First-principles data

According to PET-MAD-S 1.6 (machine-learned potential), the yttrium zirconium nitride Y5Zr3N8 (R-3m, rhombohedral) has a C44 of 145.6 GPa, a ν (Hill average) of 0.184, a longitudinal sound speed in the polycrystalline material of 7.564 km/s, a speed of sound (shear waves, polycrystal) of 4.709 km/s and a Debye temperature from elastic constants of 647.3 K.
At the PET-OMat-S (machine-learned potential) level, intermetallic CuCo2Al3 (I4/mmm, tetragonal) shows a C44 of 119.4 GPa, a ν (Hill average) of 0.292, a longitudinal sound speed in the polycrystalline material of 6.461 km/s, a speed of sound (shear waves, polycrystal) of 3.505 km/s and a Debye temperature from elastic constants of 506.6 K.
At the MACE-MPA-0 (machine-learned potential) level, SrMg2Sb2O8 (R-3, rhombohedral) shows a C44 of 19.19 GPa, a ν (Hill average) of 0.253, a longitudinal sound speed in the polycrystalline material of 3.954 km/s, a speed of sound (shear waves, polycrystal) of 2.274 km/s and a Debye temperature from elastic constants of 311.8 K.
At the r²SCAN level, HgGaSbS (R3m, rhombohedral) shows a C44 of 22.68 GPa, a ν (Hill average) of 0.289, a longitudinal sound speed in the polycrystalline material of 3.690 km/s, a speed of sound (shear waves, polycrystal) of 2.011 km/s and a Debye temperature from elastic constants of 221.0 K.
At the MACE-MPA-0 (machine-learned potential) level, the cesium mercury chloride CsHgCl3 (Pm-3m, cubic) (same cell size and shape as CsPbCl3) (remark: doubtful: a control may not isolate what it is meant to, or may not be quite as described) shows a C44 of 9.02 GPa.
At the MACE-MPA-0+D3(BJ) (machine-learned potential) level, MgZn4Se4Te (R3m, rhombohedral) shows a C44 of 12.78 GPa, a ν (Hill average) of 0.347, a longitudinal sound speed in the polycrystalline material of 4.023 km/s, a speed of sound (shear waves, polycrystal) of 1.945 km/s and a Debye temperature from elastic constants of 223.8 K.
According to PET-OMat-S (machine-learned potential), the vanadium copper germanide VCu2Ge (I4/mmm, tetragonal) has a C44 of 15.27 GPa and a ν (Hill average) of 0.428.
According to SevenNet-l3i5 (machine-learned potential), the strontium nickel silver silicide SrNiAgSi (R3m, rhombohedral) has a C44 of 23.88 GPa, a ν (Hill average) of 0.306, a longitudinal sound speed in the polycrystalline material of 4.249 km/s, a speed of sound (shear waves, polycrystal) of 2.248 km/s and a Debye temperature from elastic constants of 271.7 K.
According to PET-OMat-S (machine-learned potential), Fe2ZrSn2 (I4/mmm) has a C44 of 39.25 GPa and a ν (Hill average) of 0.364.
According to PET-OMat-S (machine-learned potential), intermetallic FeCo2Ga (P4/mmm, tetragonal) has a C44 of 123.7 GPa, a ν (Hill average) of 0.301, a longitudinal sound speed in the polycrystalline material of 5.780 km/s, a speed of sound (shear waves, polycrystal) of 3.084 km/s and a Debye temperature from elastic constants of 451.2 K.
At the MACE-MPA-0 (machine-learned potential) level, intermetallic TiNbCo4Ag2 (P-4m2, tetragonal) shows a C44 of 71.08 GPa and a ν (Hill average) of 0.370.
At the PET-OMat-S (machine-learned potential) level, intermetallic PdCoIn4 (P4/mmm, tetragonal) shows a C44 of 19.76 GPa, a ν (Hill average) of 0.385, a longitudinal sound speed in the polycrystalline material of 3.578 km/s, a speed of sound (shear waves, polycrystal) of 1.549 km/s and a Debye temperature from elastic constants of 188.2 K.
According to PET-OMat-S (machine-learned potential), FeNi5Au2N2 (I4/mmm) has a C44 of 59.97 GPa, a ν (Hill average) of 0.350, a longitudinal sound speed in the polycrystalline material of 4.924 km/s, a speed of sound (shear waves, polycrystal) of 2.362 km/s and a Debye temperature from elastic constants of 351.8 K.
According to SevenNet-l3i5 (machine-learned potential), MnCu14Sn (P4/mmm) has a C44 of 54.49 GPa, a ν (Hill average) of 0.383, a longitudinal sound speed in the polycrystalline material of 4.609 km/s, a speed of sound (shear waves, polycrystal) of 2.008 km/s and a Debye temperature from elastic constants of 289.6 K.
According to PET-MAD-S 1.6 (machine-learned potential), Sn2Ge3Se3Te2 (R-3m) has a C44 of 43.22 GPa, a ν (Hill average) of 0.253, a longitudinal sound speed in the polycrystalline material of 3.887 km/s, a speed of sound (shear waves, polycrystal) of 2.234 km/s and a Debye temperature from elastic constants of 249.0 K.
According to MACE-MPA-0 (machine-learned potential), the cadmium mercury manganese sulfide CdHgMn2S4 (I-42m, tetragonal) has a C44 of 19.32 GPa, a ν (Hill average) of 0.379, a longitudinal sound speed in the polycrystalline material of 3.802 km/s, a speed of sound (shear waves, polycrystal) of 1.679 km/s and a Debye temperature from elastic constants of 195.4 K.
At the MACE-MPA-0 (machine-learned potential) level, the hafnium chromium aluminum nitride Hf4CrAlN2 (P-6m2, hexagonal) shows a C44 of 57.30 GPa, a ν (Hill average) of 0.269, a longitudinal sound speed in the polycrystalline material of 4.459 km/s, a speed of sound (shear waves, polycrystal) of 2.507 km/s and a Debye temperature from elastic constants of 334.4 K.
According to EAM (force field), intermetallic Fe7Pt9 (I4/mmm, tetragonal) (remark: not the ground state; doubtful: it relaxed to a cell whose proportions differ from the given one's by over 8%) has a C44 of 91.24 GPa, a ν (Hill average) of 0.375, a longitudinal sound speed in the polycrystalline material of 4.276 km/s, a speed of sound (shear waves, polycrystal) of 1.913 km/s and a Debye temperature from elastic constants of 272.6 K.
At the PET-OMat-S (machine-learned potential) level, chalcopyrite CuGaS2 shows a C44 of 48.81 GPa, a ν (Hill average) of 0.298, a longitudinal sound speed in the polycrystalline material of 5.344 km/s, a speed of sound (shear waves, polycrystal) of 2.868 km/s and a Debye temperature from elastic constants of 356.6 K. In experiments on CuGaS2 (I-42d), the Debye temperature is 356 K (T to 0 K limit).
According to MACE-MPA-0 (machine-learned potential), the scandium platinum germanide ScPt3Ge (P4mm, tetragonal) (same cell size and shape as YPt3Ge) has a C44 of 11.40 GPa, a ν (Hill average) of 0.388, a longitudinal sound speed in the polycrystalline material of 3.394 km/s, a speed of sound (shear waves, polycrystal) of 1.453 km/s and a Debye temperature from elastic constants of 184.2 K.
At the PET-OMat-S (machine-learned potential) level, intermetallic Sc4FePd (P4/mmm, tetragonal) shows a C44 of 33.58 GPa, a ν (Hill average) of 0.303, a longitudinal sound speed in the polycrystalline material of 4.754 km/s, a speed of sound (shear waves, polycrystal) of 2.526 km/s and a Debye temperature from elastic constants of 310.6 K.
At the r²SCAN level, In2Ga2PSb3 (P3m1, trigonal) (same cell size and shape as In2Ga2AsSb3) shows a C44 of 22.60 GPa, a ν (Hill average) of 0.261, a longitudinal sound speed in the polycrystalline material of 3.888 km/s, a speed of sound (shear waves, polycrystal) of 2.210 km/s and a Debye temperature from elastic constants of 234.1 K.
At the SevenNet-l3i5 (machine-learned potential) level, intermetallic Co4Fe3Ni (P-4m2, tetragonal) shows a C44 of 130.6 GPa and a ν (Hill average) of 0.337.
According to PET-OMAD-S (machine-learned potential), the barium selenide BaSe (P63/mmc, hexagonal) has a C44 of 21.20 GPa, a ν (Hill average) of 0.296, a longitudinal sound speed in the polycrystalline material of 3.415 km/s, a speed of sound (shear waves, polycrystal) of 1.838 km/s and a Debye temperature from elastic constants of 187.0 K.
According to MACE-MPA-0 (machine-learned potential), intermetallic MgLa2CoAg (P4/mmm, tetragonal) has a C44 of 14.01 GPa, a ν (Hill average) of 0.324, a longitudinal sound speed in the polycrystalline material of 3.216 km/s, a speed of sound (shear waves, polycrystal) of 1.642 km/s and a Debye temperature from elastic constants of 181.7 K.
According to DFT-LDA, the cesium silver iodide Cs3Ag2I (P4/mmm, tetragonal) (remark: doubtful: it relaxed to a cell whose proportions differ from the given one's by over 8%) has a C44 of 8.73 GPa, a ν (Hill average) of 0.267, a longitudinal sound speed in the polycrystalline material of 2.265 km/s, a speed of sound (shear waves, polycrystal) of 1.276 km/s and a Debye temperature from elastic constants of 125.5 K.
At the PET-OMat-S (machine-learned potential) level, the cobalt gallium arsenide Co5GaAs (P4/mmm, tetragonal) shows a C44 of 79.93 GPa, a ν (Hill average) of 0.360, a longitudinal sound speed in the polycrystalline material of 5.285 km/s, a speed of sound (shear waves, polycrystal) of 2.472 km/s and a Debye temperature from elastic constants of 359.7 K.
At the EAM (force field) level, intermetallic Ta3Ni2 (I4/mmm, tetragonal) shows a C44 of 58.86 GPa and a ν (Hill average) of 0.392.
At the GGA-PBEsol level, Hg4S2SeTe (P-4m2, tetragonal) shows a C44 of 16.52 GPa, a ν (Hill average) of 0.385, a longitudinal sound speed in the polycrystalline material of 2.991 km/s, a speed of sound (shear waves, polycrystal) of 1.295 km/s and a Debye temperature from elastic constants of 142.4 K.
At the r²SCAN+rVV10 level, the thallium silver selenide TlAgSe (P4/nmm, tetragonal) shows a C44 of -0.63 GPa.
At the PET-OMat-S (machine-learned potential) level, the chromium sulfide CrS (P63/mmc, hexagonal) (remark: not the ground state) shows a C44 of 55.41 GPa, a ν (Hill average) of 0.217, a longitudinal sound speed in the polycrystalline material of 5.293 km/s, a speed of sound (shear waves, polycrystal) of 3.182 km/s and a Debye temperature from elastic constants of 426.1 K.
At the GGA-PBEsol level, intermetallic Ni7Hg (Fm-3m, cubic) shows a C44 of 121.4 GPa, a maximum spin magnetic moment on a single atom of 0.545 Bohr magnetons, a ν (Hill average) of 0.317, a longitudinal sound speed in the polycrystalline material of 5.387 km/s, a speed of sound (shear waves, polycrystal) of 2.791 km/s and a Debye temperature from elastic constants of 411.4 K.